compound, space group, case, functional, remark, result
amorphous In-Ga-O with In:Ga = 1:1, -, "O atom (neighbours Ga at 1.83 Å (which has 3 O), In at 2.35 Å (7 O), In at 2.38 Å (7 O), In at 2.45 Å (6 O); 2.94 Å from the defect) at an O vacancy (charge +1; the missing O was bonded to 1 In and 2 Ga; nearest metals Ga at 1.7 Å, Ga at 1.8 Å, In at 2.5 Å, In at 3.5 Å and In at 3.8 Å)", r2SCAN, a learned potential made the glass; this form is never the stable one in HSE06, local s spin magnetization inside the PAW sphere 0.005 electrons; p spin population ρp inside the atom's PAW sphere 0.115 electrons
T-phase (P42/nmc) HfO2 (100) film with 8 layers of metal ions and vacuum on both sides, -, "planes indexed in a 3.6 × 3.6 × 5.2 Å lattice, strained by -1.5% along both in-plane axes, bare surfaces", HSE06 on r2SCAN+rVV10 geometries, "not checked against measurements; the film left that phase as it relaxed, and what it became depends on the search", "surface excess energy per unit area, averaged over both sides and referenced to the equally strained crystal 1.170 J m⁻²; energy relative to the unstrained bulk monoclinic (P21/c) phase 498.4 meV per cation; abs. face-to-face vacuum-level offset 0.00 eV"
quartz (SiO2), "P3_221, no. 154", "v_Si-v_O complex, charge +1, spin 1/2, about C1 symmetry, nucleus: O with 1 O at 1.32 Å and 1 Si at 1.90 Å, part of the defect and with the most spin", r2SCAN on HSE06 geometries, this charge is never the stable one; in a test radical the isotropic part was over 25% off the all-electron value, isotropic ¹⁷O HFCC -72.7 MHz; ¹⁷O anisotropic hfi parameter (A∥ − a)/2 -85.8 MHz
amorphous InGaZnO4 (cooled at 270 K/ps), -, "O atom (bonded to 2 In, 1 Ga and 1 Zn at 1.86 to 2.30 Å), defect-free, quenched sample 5", r2SCAN, such values missed their lab check; a learned potential made the glass, ¹⁷O C_Q -2.00 MHz; quadrupolar asymmetry parameter ηQ 0.60
gaseous Al(NMe2)3, -, name: tris(dimethylamido)aluminium, binary-encounter-Bethe (BEB) theory on Hartree-Fock orbitals with an ωB97M-V threshold, not checked against measurements, total EI cross section (8 eV) 0.0306 Å²; total EI cross section (10 eV) 0.887 Å²; total EI cross section (12 eV) 1.92 Å²; total EI cross section (15 eV) 4.01 Å²; total EI cross section (20 eV) 9.46 Å²; total EI cross section (30 eV) 17.8 Å²
gas-phase dissociation Hf(MeCp)2Me(OMe) → Hf(MeCp)2(OMe) + CH3, -, -, r2SCAN-D4//ωB97X-D3(BJ), not checked against measurements, dissociation energy at 0 K 2.57 eV
transition state of the gas-phase ligand exchange Pt(MeCp)(CH3)3 + BH3 → PtH(MeCp)(CH3)2 + BH2CH3, -, singlet-state reaction, ωB97X-D3(BJ), -, modulus of the imaginary frequency ω‡ 203 cm⁻¹; r(H–B) for the extra bond linking the two reactants 1.59 Å; Mayer bond order of the additional H–B bond between the two reactants 0.21; Hirshfeld fragment charge (first reactant) 0.18 e
CH2NC/Ru(0001) adsorption system, -, -, rev-vdW-DF2, -, "minimum adsorbate–surface C–Ru distance 2.00 Å; minimum adsorbate–surface N–Ru distance 2.11 Å; r_max(C–N), adsorbate-internal bonds 1.35 Å; C–H bond distance in the adsorbate 1.09 Å"
CH3CH* → CH3* + CH* on Si-terminated tetragonal MoSi2(112), -, -, RPBE//rev-vdW-DF2, not checked against measurements; the surface itself rearranges, reaction energy at infinite separation of the adsorbed species -0.78 eV
AlCl2F adsorbate on Al-terminated γ-TiAl (110), -, -, rev-vdW-DF2, this method missed its lab check, "ΔE_ads (negative for stable adsorption) -2.12 eV; energy of formation from Al(s), HCl(g), HF(g) and H2(g) -5.37 eV"
ordered Hf0.5Zr0.5O2, "Pc, no. 7", "Cu_Hf, N↑ − N↓ equivalent to 4 μB at q = +1 and 3 μB at q = 0", r2SCAN, one charge is never the lowest (negative U); the same atoms are lower as another defect; the spin is unsure; one charge would lose its carrier to a band; the host also self-traps holes; such energies were too low in their lab check, "vertical optical ionization energy, hole to the valence band, initial charge state +1 0.48 eV"
amorphous Al2O3 with 7.2 × 10¹⁴ F atoms/cm², -, "reaction F* + aniline → NHPh* + HF, 1.11 nm² supercell", r2SCAN+rVV10, one patch of a glass that a learned potential made; the slab has a lower form, net Bader charge of the reacting Al atom at the TS 2.58 e; net Bader charge of the reacting F atom at the TS -0.79 e; net Bader charge of the reacting N atom at the TS -1.49 e; net Bader charge of the reacting H atom at the TS 0.68 e
Ce-alloyed polar Pca2₁ HfO2 with Ce on 6.25% of cation sites, -, "ε_biax = -2%, (111) film, one Hf30Ce2O64 SQS, monodomain, axes: 1 long, 3 along P (P = 0 in fluorite)", LDA, not checked against measurements, elastic stiffness coefficient c44 (Voigt notation) 95 GPa; elastic stiffness coefficient c55 (Voigt notation) 102 GPa; elastic stiffness coefficient c66 (Voigt notation) 143 GPa
gas-phase dissociative electron attachment e⁻ + SnEt3Cl → SnEt2Cl + C2H5⁻, -, -, ωB97M-V//ωB97X-D3(BJ), not checked against measurements, 0 K thermochemical threshold energy 2.99 eV
amorphous In-Zn-O with In:Zn = 1:5, -, O atom (of those within 4 Å) whose 1s level changes most at an O vacancy holding one H (charge -1; with two electrons trapped on metals), LAK ΔSCF on r2SCAN geometries, not checked against measurements; a learned potential made the glass; most sites may ionize in a larger cell; most sites are probably less stable than at charge +1, 1-standard-deviation spread of the O 1s XPS chemical shift over 5 sites 0.28 eV
Ir(111) under 3% of biaxial tension, -, -, PBEsol, -, work function φ 5.58 eV